DFT results

Compound; Functional; Result
S_Si defect with 2 Ge and 2 Si in its coordination shell at site 3 in plane 4 of the Si₀.₅Ge₀.₅/a-Ti₀.₅₀(Si,Ge)0.50 junction (wide sample 3); r²SCAN; "dopant-induced volume change 2.56 Å³; energy remaining after the dopant is removed 0.0011 eV; magnitude of the residual volume change ΔV_res after dopant removal 0.27 Å³"
Σ17(530) grain boundary in Cu with O at interstitial site 3; LDA (SIESTA, on a learned potential's structure, single-ζ); specific resistance AR 0.479 fΩ m²
O2 on a monolayer of Mo on W(110), with oxygen at 3/8 ML, beside the pair; BEEF-vdW (Quantum ESPRESSO, free layers: 2, k points: 12, layers: 4); "activation barrier for dissociation of O₂ 0.00 eV; O₂ adsorption energy (dissociative) -7.12 eV; surface work function φ prior to O₂ adsorption 5.20 eV"
O2 on Mo(110), bare; r2SCAN (VASP, free layers: 2, k points: 12, layers: 4); "activation barrier for dissociation of O₂ 0.00 eV; O₂ adsorption energy (dissociative) -8.46 eV; surface work function φ prior to O₂ adsorption 4.64 eV"
Sb substituting for Ge in plane 4 (site 3, 1 Ge and 3 Si neighbors) at the a-Ti₀.₅₀(Si,Ge)0.50/Si₀.₅Ge₀.₅ interface, sample 6; r²SCAN; "dopant-induced volume change 7.87 Å³; energy remaining after the dopant is removed 0.0028 eV; magnitude of the residual volume change ΔV_res after dopant removal 0.31 Å³"
H hopping along Si⁰-Si²⁺-O at a thick Si(001)/SiO2 interface, model H (entry 20: Si-Si 2.41 Å, Si-O-Si 140°) with charge +1; r2SCAN (VASP, on a learned potential's structure, mesh: 2); defect formation energy relative to the atom in c-Si and an equally charged host -1.28 eV
substitutional P on Si site 1 (3 Ti and 2 Si neighbors) in the film of the amorphous Ti₀.₅₀Si₀.₅₀/Si contact (sample 7); r²SCAN; "dopant-induced volume change 0.224 Å³; energy remaining after the dopant is removed 0.00035 eV; magnitude of the residual volume change ΔV_res after dopant removal 0.058 Å³"
Si hopping along Si⁰-Si²⁺-O at a Si(001)/SiO2 interface, model B (entry 46: Si-Si 2.34 Å, Si-O-Si 150°) at +1.4% strain; HSE06 (CP2K, on relaxed structures); ΔE_f referenced to the same atom in the Si crystal 4.47 eV